Calculated properties

We ran DFT (r2SCAN) on the triclinic Ag3Cu4O8(20-1) surface (space group P-1) and found that its surface energy is 0.4 J/m2.
We ran r2SCAN+rVV10 on rhombohedral BiAl(BO3)2 (space group R-3) and found that its magnetic moment is 0.0 μB/atom.
We ran hybrid DFT (HSE06) on monoclinic KLaNiWO6 (space group P2_1/m) and found that its computed band gap is 4.5 eV.
When monoclinic CaMgAl2Si2N6 (space group Pc) is calculated with DFT (r2SCAN), the volume is 11 Å³/atom.